First-principles data

Formula, Space group, Functional, Remark, ΔEf [eV/atom], observed
strontium iridium cobalt silicide Sr2IrCoSi2, P-4m2, HSE06, doubtful: it includes the strain energy of another functional's geometry, -0.57, -
Zn4S2SeTe, C2/m, PET-OMat-S (machine-learned potential), -, -0.37, -
BaSr2In3Sn3H3, R3, MS0, doubtful: it includes the strain energy of another functional's geometry, -0.49, -
GaAl3P2As2, Pmm2, PET-OMat-S (machine-learned potential), -, -0.50, -
Cu3AsSe2S2, Cmm2, PBEsol, -, -0.18, -
SrAgNiZn, R3m, r2SCAN, -, -0.09, -
hafnium molybdenum nitride Hf3MoN4, Pmm2, rev-vdW-DF2, doubtful: it includes the strain energy of another functional's geometry, -1.66, -
zirconium niobium carbide Zr3NbC4, Cmmm, HSE06, -, -0.96, -
PbCd2SeTe2, Cm, AM05, doubtful: it includes the strain energy of another functional's geometry, -0.35, -
Cu2ZnSiSe2Te2, Fmm2, PBEsol, -, -0.24, -
InAl7N5P3, Pm, r2SCAN+D3(BJ), -, -0.84, -
titanium zinc carbide Ti3ZnC, P63/mmc, HSE06, -, -0.47, -
anatase-type tin dioxide, -, r2SCAN+D3(BJ)-ATM, -, -1.82, "SnO2 (tetragonal, P42/mnm): formation enthalpy -580.7 kJ/mol (298 K)"
Ta-Pt-Cu compound Ta2PtCu3, R-3m, HSE06, -, -0.02, -
yttrium copper arsenide YCu5As, P4/mmm, LDA, doubtful: it includes the strain energy of another functional's geometry, 0.20, -
Li2InAlSeS3, Cm, PET-MAD-S 1.6 (machine-learned potential), -, -1.28, -